Simulation summary

Calculations on LuScSe2 [P4/mmm] with GGA-PBEsol yield a DOS near E_F (about ±0.2 eV) of 0.531 states/eV per atom, a mean Fermi velocity ⟨v_F⟩ of 6.993 10⁵ m/s, an isotropic shear modulus μ (Hill approximation) of 38.00 GPa, an E_VRH of 100.2 GPa, a C11 of 143.1 GPa and a C12 of 110.7 GPa.
With GGA-PBEsol, we obtain for BaGe2 [I41/amd] (on the lattice of BaSi2) an e-ph resistivity at 300 K (I ∥ ab) of 70.97 uOhm cm, a ρ_ph(300 K) along c of 128.8 uOhm cm, an EPC constant λ of 0.755 and an electronic mean free path ℓ at 300 K of 3.861 nm.